Calculated properties

NpSeO5 (P2_1/m) by TM => maximum local spin moment 1.110 μ_B
MnGaSn, (001) slab, approx. thickness 12 Å, Ge instead of the outermost Sn by r²SCAN => WF 4.82 eV
Sr3GeO (Imma), germanium-site silicon, substitution level 1/8 by r²SCAN => computed widest band gap in the vicinity of the Fermi level 0.464 eV, computed gap between the highest occupied and lowest unoccupied levels 0.464 eV
Ti4AlC2S (P-6m2), neutral vacancy on the titanium sublattice (site 1 of 2), 32-site supercell by PBEsol => near-Fermi-level density of states (DOS, window half-width ≈ 0.4 eV) 0.392 states/eV per atom